At the HISS level, W2MoSiC4 in P3m1 shows a calculated electronic band gap of 0.00 eV.

At the r²SCAN+rVV10 level, C24H15F6O8AsS8 in P-1 shows a calculated electronic band gap of 0.17 eV.

According to HSEsol, Al5 Rh1 Zr1 in P4/mmm has a calculated electronic band gap of 0.00 eV.

According to LDA, Nb4 Ni1 in C2/m (in the unit cell of WNb4) has a calculated electronic band gap of 0.00 eV.

At the r²SCAN level, Si3 Y1 in Pm-3m shows a calculated electronic band gap of 0.00 eV.

According to HSE, Na2CuSnCl6 in R3 has a calculated electronic band gap of 0.00 eV.

At the DD-RSH-CAM level, dry ice (carbon dioxide) (at 6 GPa) shows a calculated electronic band gap of 12.40 eV.

At the GW (G₀W₀@r²SCAN) level, Ag2 Li1 P1 Se4 in I-4 shows a calculated electronic band gap of 2.04 eV.

According to HSE06+D3, CF4 in C2/c (at 2 GPa) has a calculated electronic band gap of 12.30 eV.

At the HSE06+D3 level, C7H8N4S in P2_1 shows a calculated electronic band gap of 3.68 eV.

At the GGA-PBEsol level, NiPd4In in Cmmm (at 6 GPa) shows a calculated electronic band gap of 0.00 eV.

At the GGA-PBEsol level, Al8N4AsP3 in Cm (+2.25% uniaxial strain along [010], other dimensions held) shows a calculated electronic band gap of 0.00 eV.

In the lab, Al0.5In0.5P (alloy, F-43m) shows a smallest direct gap of 2.61 eV (film, 6e+17 carriers per cm³, p-type cladding layer in laser structure, photoreflectance). At the GW (G₀W₀@PBE) level, Al1 In1 P2 in P-4m2 shows a calculated electronic band gap of 2.24 eV.

According to HSE, Ag3 Nb1 S3 Se1 in R3m has a calculated electronic band gap of 2.50 eV.

At the GGA-PBEsol level, Ga1 Ni1 Pt4 in Cmmm (opposite spins on successive (110) layers) shows a calculated electronic band gap of 0.00 eV.

According to PBEsol+DMFT, Fe4 Mn1 in C2/m ((001) plane strained biaxially by +3.6%, remaining dimensions unchanged) has a calculated electronic band gap of 0.00 eV.